Simulation summary

Crystal; Symmetry; Case; Functional; Result
Mo (molybdenum); Im-3m, No. 229; interstitial H-H pair, supercell of 108 sites, d(H–H) = 3.14 Å, no host neighbors in common, CN(H–Mo) = 4 each; DFT (r2SCAN); "relaxation volume difference ΔΩ_rel (pair minus sum of isolated defects) 0.0 Å³; maximum displacement d_max of the host atoms 0.08 Å; partial charge on hydrogen from Bader analysis -0.53 e; d_min(H-Mo) 1.84 Å"
Cu; Fm-3m; Ti-F pair (Ti on Cu's site and F on Cu's site), 108-site supercell, 1.90 Å apart, on lattice sites 2.53 Å apart, sharing 4 host neighbours; DFT (r2SCAN); "relaxation volume difference ΔΩ_rel (pair minus sum of isolated defects) 1.4 Å³; maximum displacement d_max of the host atoms 0.17 Å; partial charge on titanium from Bader analysis 1.50 e; d_min(Ti-Cu) 2.57 Å; displacement of Ti from the ideal lattice site 0.10 Å; partial charge on fluorine from Bader analysis -0.74 e"
Ru (ruthenium); P63/mmc, No. 194; Ni_Ru + O_i defect complex, 96-site supercell, pair distance 1.75 Å, no shared host neighbors, O coordinated to 3 Ru; DFT (r2SCAN); "relaxation volume difference ΔΩ_rel (pair minus sum of isolated defects) -1.5 Å³; maximum displacement d_max of the host atoms 0.18 Å; partial charge on nickel from Bader analysis 0.23 e; d_min(Ni-Ru) 2.43 Å; displacement of Ni from the ideal lattice site 0.39 Å; partial charge on oxygen from Bader analysis -0.94 e"
NiSi (nickel monosilicide); Pnma, No. 62; H-O pair, with H interstitial and O substituting off-center for Ni,, MnP-structured host, 96-site supercell, separation 2.02 Å, disjoint first-neighbour shells, local environment of H: 1 Ni, 2 Si and of O: 3 Si; DFT (r2SCAN); "relaxation volume difference ΔΩ_rel (pair minus sum of isolated defects) -0.2 Å³; maximum displacement d_max of the host atoms 0.37 Å; partial charge on hydrogen from Bader analysis -0.40 e; d_min(H-Ni) 1.54 Å; partial charge on oxygen from Bader analysis -1.73 e; d_min(O-Si) 1.74 Å"
NiAl; Pm-3m; C-O pair (C off-centre on a vacant Ni site and O off-centre on a vacant Ni site), CsCl type structure, 108-site supercell, 5.20 Å apart, on lattice sites 4.96 Å apart, sharing no host neighbours, C beside 1 Ni and 4 Al, O beside 4 Al and 1 Ni; DFT (r2SCAN); "relaxation volume difference ΔΩ_rel (pair minus sum of isolated defects) 0.0 Å³; maximum displacement d_max of the host atoms 0.29 Å; partial charge on carbon from Bader analysis -2.42 e; d_min(C-Ni) 1.95 Å; displacement of C from the ideal lattice site 1.12 Å; partial charge on oxygen from Bader analysis -1.71 e"
RuAl (ruthenium aluminide); Pm-3m, No. 221; F-O complex (off-center substitutional F at the Ru site, interstitial O), CsCl type structure, 108-site supercell, 4.54 Å apart, sharing no host neighbours, F beside 2 Al, O beside 2 Al and 4 Ru; DFT (r2SCAN); "relaxation volume difference ΔΩ_rel (pair minus sum of isolated defects) -1.0 Å³; maximum displacement d_max of the host atoms 0.40 Å; partial charge on fluorine from Bader analysis -0.94 e; d_min(F-Al) 1.92 Å; displacement of F from the ideal lattice site 0.98 Å; partial charge on oxygen from Bader analysis -1.41 e"